Simulation summary

crystal	case	functional	remark	result
α-cristobalite SiO2(101) with single silanols (one OH per surface Si) at 4.9 per nm²	reaction O-WCl4* + SiH4 → O-WHCl3* + SiH3Cl (ligand swap with a co-reactant; following O-H* + WCl5 → O-WCl4* + HCl; the grafted W is bonded to one O and one OH of the surface), periodic surface cell, 1.63 nm²	transition-state theory on r2SCAN+rVV10	not checked against measurements	log10 of the rate of crossing the barrier in s⁻¹ (from the gas at 1 Torr, per free site, 100 °C) -4.9; log10 of the rate of crossing the barrier in s⁻¹ (from the gas at 1 Torr, per free site, 200 °C) -3.2; log10 of the rate of crossing the barrier in s⁻¹ (from the gas at 1 Torr, per free site, 300 °C) -2.0; log10 of the rate of crossing the barrier in s⁻¹ (from the gas at 1 Torr, per free site, 400 °C) -1.1; log10 of the rate constant of crossing the barrier in s⁻¹ (from the adsorbed state, 100 °C) 0.7; log10 of the rate constant of crossing the barrier in s⁻¹ (from the adsorbed state, 200 °C) 3.2
Si(100)-(2×1), with one H on each dimer atom	reaction Si-H* + SiH2I2 → Si-SiH2I* + HI (ligand exchange on a hydrogen-ended surface), 1.18 nm² cell	transition-state theory on ωB97M-V//r2SCAN+rVV10	not checked against measurements	log10 of the rate of crossing the barrier in s⁻¹ (from the gas at 1 Torr, per free site, 100 °C) -15.5; log10 of the rate of crossing the barrier in s⁻¹ (from the gas at 1 Torr, per free site, 200 °C) -12.0; log10 of the rate of crossing the barrier in s⁻¹ (from the gas at 1 Torr, per free site, 300 °C) -9.7; log10 of the rate of crossing the barrier in s⁻¹ (from the gas at 1 Torr, per free site, 400 °C) -8.1; log10 of the rate constant of crossing the barrier in s⁻¹ (from the adsorbed state, 100 °C) -9.2; log10 of the rate constant of crossing the barrier in s⁻¹ (from the adsorbed state, 200 °C) -4.5
clean Si(001)-(2×1) surface	reaction H2O(g) → OH* + H* (dissociative adsorption; OH goes to the Si atom and H to the Ge atom) at neighbouring atoms of two dimers in one row (bare Si and bare Ge), periodic surface cell, 2.36 nm²	transition-state theory on RPBE//r2SCAN+rVV10	r2SCAN+rVV10 missed its lab check on barriers; the path was followed in a higher electronic state	log10 of the rate of crossing the barrier in s⁻¹ (from the gas at 1 Torr, per free site, 400 °C) 1.2; log10 of the rate of crossing the barrier in s⁻¹ (from the gas at 1 Torr, per free site, 600 °C) 1.4; log10 of the rate of crossing the barrier in s⁻¹ (from the gas at 1 Torr, per free site, 800 °C) 1.5; log10 of the rate of crossing the barrier in s⁻¹ (from the gas at 1 Torr, per free site, 1000 °C) 1.7
4H-SiC(11-20) with all other sites capped by H	reaction NH3(g) → NH2* + H* (dissociative adsorption; NH2 goes to the Si atom and H to the C atom) at two bonded surface atoms (bare Si and bare C), periodic surface cell, 1.07 nm²	transition-state theory on rev-vdW-DF2//r2SCAN+rVV10	r2SCAN+rVV10 missed its lab check on barriers	log10 of the rate of crossing the barrier in s⁻¹ (from the gas at 1 Torr, per free site, 1600 °C) 4.6; log10 of the rate constant of crossing the barrier in s⁻¹ (from the adsorbed state, 1100 °C) 11.4; log10 of the rate constant of crossing the barrier in s⁻¹ (from the adsorbed state, 1350 °C) 11.7; log10 of the rate constant of crossing the barrier in s⁻¹ (from the adsorbed state, 1600 °C) 11.8